CdCl2·H2O (Pnma): theory against experiment

Formation energy
- lab: -164.13 kcal/mol for CdCl2(H2O), or -1.1862 eV/atom (formation enthalpy, 298 K)
- lab: -688.4 kJ/mol for CdCl2(H2O), or -1.189 eV/atom (formation enthalpy, 298 K)
- lab: -688 kJ/mol for CdCl2(H2O)1, or -1.19 eV/atom (formation enthalpy, 298 K)
- calculated, r2SCAN+rVV10: -1.228 eV/atom